We ran GGA-PBEsol on BNi₆Y₂ [#225] and found that its V/N is 12.8 Å³ per atom. We ran HSE06 hybrid DFT on Pd₂Si (dipalladium silicide) [#189] and found that its C44 is 112.0 GPa. We ran SevenNet-l3i5 (machine-learned potential) on the (11-20) face of KOsF₆ (potassium hexafluoroosmate(V)) [#148] (3.8-Å-thick slab) and found that its surface energy γ is 0.17 J/m². We ran r2SCAN0 on Fe substituting for Mn in RaMn2O3 [C2/m] (1 in 12) and found that its computed gap between the highest occupied and lowest unoccupied levels is 3.177 eV, its total magnetization of the cell is 1 Bohr magnetons and its maximum local spin moment is 4.318 Bohr magnetons. We ran PBEsol+DMFT on a CoNi₄(110) slab [#87] (3.9-Å-thick slab) and found that its largest persistent d-electron local moment in the paramagnet is 1.450 Bohr magnetons, its largest unscreened (instantaneous) d-shell local moment is 1.800 Bohr magnetons and its quasiparticle mass enhancement is 3.639. When neutral interstitial hydrogen (Hᵢ) in Ca₂Pt₃Rh [#166] (24-atom simulation cell) is calculated with rev-vdW-DF2, the density of states within about 0.4 eV of the Fermi energy is 0.549 states/eV per atom. When a FeNi₅(010) slab [#65] (20.8-Å-thick slab) is calculated with HSEsol, the magnetic moment per atom is 1.25 μB/atom. We ran r2SCAN meta-GGA on the (010) surface of Y6Rh5Cu [Cmmm] (14.3 Å film) and found that its mean nearest-neighbor separation is 2.883 Å, its separation of the film's two opposite outermost atomic planes is 12.29 Å and its min. internuclear distance is 2.769 Å.